DFT results

* trigonal KScGeBr6 in P-31c: DFT (r2SCAN) r²SCAN bandgap excluding SOC 2.99 eV
* hexagonal LiBa3Os2O9 in P6_3/mmc: DFT (r2SCAN) main component V_zz of the EFG tensor at Li 0.02 ×10²¹ V/m²
* trigonal MnSn2I6 in P-31m: r²SCAN+U+rVV10 shifted to the HSE06 gap long-wavelength refractive index 2.49, optical dielectric constant 6.21, refractive index at 589 nm 2.72, long-wavelength birefringence 0.121, optical birefringence at 589 nm 0.176, threshold energy for direct absorption of 1 per micrometer 3.00 eV
* orthorhombic Ca4AgAu3 in Pmm2: DFT (r2SCAN) average Ca Bader charge 1.39 e, average Ag Bader charge -1.16 e, average Au Bader charge -1.47 e